Calculations on TiMoSnS6 [R3] with DFT-PBEsol (remark: doubtful: it includes the strain energy of another functional's geometry) yield a formation energy of -0.72 eV/atom.
With MACE-MPA-0 (machine-learned potential), we obtain for AlLiSe2 [I-42d] a formation energy of -1.10 eV/atom.
With LAK, we obtain for NiLaO3 [Imma] (remark: doubtful: it includes the strain energy of another functional's geometry) a formation energy of -2.57 eV/atom.
With DFT (LDA), we obtain for AgHfSiAs [P4/nmm] a formation energy of -0.50 eV/atom.